DFT results

crystal  space group  case  functional  result
Ni2Cu4Al  R3m  -  DFT (LDA)  electronic density of states near the Fermi level (within about 0.2 eV) 0.634 states/eV per atom; maximum spin magnetic moment on a single atom 0.197 Bohr magnetons
FeB4  Pnnm  -  DFT-PBEsol  electronic density of states near the Fermi level (within about 0.2 eV) 0.370 states/eV per atom
CoPtNi₂Al₂(110) surface  P4mm, No. 99  8.0 Å thick film  DFT-HSE06  electronic density of states near the Fermi level (within about 0.2 eV) 0.338 states/eV per atom; degree of spin polarisation around E_F -4.91 %; maximum spin magnetic moment on a single atom 1.974 Bohr magnetons
ZrAuZn₂(110) surface  F4̄3m, No. 216  11.4 Å thick film  DFT-r2SCAN  electronic density of states near the Fermi level (within about 0.2 eV) 0.342 states/eV per atom
Pd6AuZn2  Fmmm  (010) surface, 10.9 Å film  HSEsol  electronic density of states near the Fermi level (within about 0.2 eV) 0.353 states/eV per atom
CoGa₂Al₆(001) surface  Immm, No. 71  18.7 Å thick film  DFT-r2SCAN  electronic density of states near the Fermi level (within about 0.2 eV) 0.333 states/eV per atom
Ag₂In₃Bi  Fmm2, No. 42  -  DFT-r2SCAN  electronic density of states near the Fermi level (within about 0.2 eV) 0.415 states/eV per atom
YScAsTe(112̄0) surface  R3m, No. 160  6.0 Å thick film  DFT (LDA)  electronic density of states near the Fermi level (within about 0.2 eV) 0.682 states/eV per atom